First-principles data

Task: estimate the GGA-PBEsol result for Ag3AuCs6I2 [I4mm].
Answer: bulk modulus B_0 11 GPa

Q: What does GGA-PBEsol give for Na2BaP2 [I4/mmm]?
A: The bulk modulus B_0 is 38 GPa.

Q: What does GGA-PBEsol give for NbO6Pb2Sc [Amm2]?
A: The bulk modulus B_0 is 109 GPa.

Q: What does GGA-PBEsol give for Ca2SrTe3 [P-3m1]?
A: The bulk modulus B_0 is 39 GPa.

Q: What does GGA-PBEsol give for Al3Zn [Cmmm]?
A: The bulk modulus B_0 is 83 GPa.

Q: What does GGA-PBEsol give for Au4Lu [I4/mmm]?
A: The bulk modulus B_0 is 135 GPa.

Task: estimate the PET-OMAD-S (machine-learned potential) result for Ir4P4TeSe3 [R3].
Answer: bulk modulus B_0 173 GPa

Q: What does GGA-PBEsol give for Ge2SnTe2Ti [P4mm]?
A: The bulk modulus B_0 is 73 GPa.

Task: estimate the rigid-ion Morse (force field) result for CaO6Sr5 [C2/m].
Answer: bulk modulus B_0 81 GPa

Q: What does GGA-PBEsol give for Co2RhTi3 [P4/mmm]?
A: The bulk modulus B_0 is 181 GPa.

Task: estimate the GGA-PBEsol result for Nb3Mo5 [Fmmm].
Answer: bulk modulus B_0 246 GPa

Task: estimate the GGA-PBEsol result for AsKLi2 [R-3m].
Answer: bulk modulus B_0 21 GPa

Q: What does SevenNet-l3i5 (machine-learned potential) give for CoNb10Rh [C2/m]?
A: The bulk modulus B_0 is 184 GPa.

Q: What does GGA-PBEsol give for Al2BGa4Sb7 [R3m]?
A: The bulk modulus B_0 is 56 GPa.

Q: What does GGA-PBEsol give for YNi3Zn2 [P6/mmm]?
A: The bulk modulus B_0 is 138 GPa.

Q: What does PET-MAD-S 1.6 (machine-learned potential) give for Nb2O6TaW [R3] (remark: doubtful: the cell is unstable against strain in DFT)?
A: The bulk modulus B_0 is 233 GPa.

Q: What does PET-OMat-S (machine-learned potential) give for In2PdRh [P4/mmm]?
A: The bulk modulus B_0 is 126 GPa.

Q: What does r2SCAN meta-GGA give for Ir2Si [Fm-3m]?
A: The bulk modulus B_0 is 277 GPa.

Task: estimate the Stillinger-Weber (force field) result for Hg2S3Se3Zn4 [P3m1].
Answer: bulk modulus B_0 73 GPa

Q: What does GGA-PBEsol give for AlLiMg2O4 [I-42m]?
A: The bulk modulus B_0 is 108 GPa.

Q: What does SevenNet-0 (machine-learned potential) give for La3ScS4 [Pm-3m]?
A: The bulk modulus B_0 is 84 GPa.

Q: What does SevenNet-0 (machine-learned potential) give for AlIn2Sc [I-4m2]?
A: The bulk modulus B_0 is 68 GPa.

Q: What does GGA-PBEsol give for Co4Pd5 [I4/mmm]?
A: The bulk modulus B_0 is 205 GPa.

Q: What does MACE-MPA-0 (machine-learned potential) give for InTi2 [P6_3/mmc]?
A: The bulk modulus B_0 is 116 GPa.

Task: estimate the SevenNet-l3i5 (machine-learned potential) result for CLa4S2 [Cmmm].
Answer: bulk modulus B_0 56 GPa

Task: estimate the MACE-MPA-0 (machine-learned potential) result for RuScZnZr [F-43m].
Answer: bulk modulus B_0 119 GPa

Q: What does HSE06 hybrid DFT give for Ti2MoAl [P4/mmm]?
A: The bulk modulus B_0 is 148 GPa.

Task: estimate the GGA-PBEsol result for GaNi2Ti [P4/mmm].
Answer: bulk modulus B_0 171 GPa

Task: estimate the PET-MAD-S 1.6 (machine-learned potential) result for Cs5F2H3 [C2/m].
Answer: bulk modulus B_0 14 GPa

Q: What does GGA-PBEsol give for Zn6SSeTe4 [P3m1]?
A: The bulk modulus B_0 is 55 GPa.

Q: What does MACE-MPA-0 (machine-learned potential) give for TaNb5AsBi5 [Imm2]?
A: The bulk modulus B_0 is 122 GPa.

Q: What does GGA-PBEsol give for TiTaWAl [P4mm]?
A: The bulk modulus B_0 is 176 GPa.